Calculated properties

crystal, space group, case, theory, remark, result
Al₂SbAs, R3m, -0.8% biaxial strain in the (0001) plane, DFT (PBE), -, ΔE vs. the undeformed cell 1.370 meV/atom; mean in-plane normal stress in the tension-positive convention -1.011 GPa
NbRuSr₂O₆, I4/m, -0.8% biaxial strain in the (001) plane, MACE-MPA-0 (machine-learned potential), -, ΔE vs. the undeformed cell 1.088 meV/atom; mean in-plane normal stress in the tension-positive convention -1.715 GPa
4H-ZnS, P63mc, +0.8% biaxial strain in the (0001) plane, DFT (PBEsol), -, ΔE vs. the undeformed cell 1.043 meV/atom; mean in-plane normal stress in the tension-positive convention 1.238 GPa
Ba2TiSnO6, P4/mmm, -0.75% biaxial strain in the (110) plane, DFT (PBEsol), -, ΔE vs. the undeformed cell 1.809 meV/atom; mean in-plane normal stress in the tension-positive convention -2.673 GPa
TaTiSi₄, Amm2, +0.75% biaxial strain in the (001) plane, MACE-MPA-0 (machine-learned potential), -, ΔE vs. the undeformed cell 1.943 meV/atom; mean in-plane normal stress in the tension-positive convention 2.847 GPa
nevskite (bismuth monoselenide), -, +1.5% biaxial strain in the (0001) plane, GFN1-xTB (tight binding), -, ΔE vs. the undeformed cell 2.654 meV/atom; mean in-plane normal stress in the tension-positive convention 1.052 GPa
GeSiO4, P63, "-3% biaxial strain in the (0001) plane, other dimensions held", rigid-ion Morse (force field), doubtful, ΔE vs. the undeformed cell 11.66 meV/atom; mean in-plane normal stress in the tension-positive convention -2.240 GPa
bismuthinite (Bi2S3), Pnma, -2.4% biaxial strain in the (001) plane, PET-OMat-S+D3(BJ) (machine-learned potential), -, ΔE vs. the undeformed cell 7.931 meV/atom; mean in-plane normal stress in the tension-positive convention -2.172 GPa
Ti₂LaKO₆, I4̄2m, +1.6% biaxial strain in the (001) plane, DFT (PBE), -, ΔE vs. the undeformed cell 5.415 meV/atom; mean in-plane normal stress in the tension-positive convention 4.625 GPa
NbWMo2Ge8, Pmmm, +1% uniaxial strain along [100], MACE-MPA-0 (machine-learned potential), -, ΔE vs. the undeformed cell 1.091 meV/atom; axial stress under uniaxial loading (tensile positive) 2.195 GPa
tetragonal zirconia, -, +2.4% biaxial strain in the (001) plane, PET-OMAD-S (machine-learned potential), -, ΔE vs. the undeformed cell 20.71 meV/atom; mean in-plane normal stress in the tension-positive convention 12.02 GPa
Hg₂ClI, I4mm, "+3% uniaxial strain along [110], other dimensions held", SevenNet-0+D3(BJ) (machine-learned potential), -, ΔE vs. the undeformed cell 2.178 meV/atom; axial stress under uniaxial loading (tensile positive) 0.681 GPa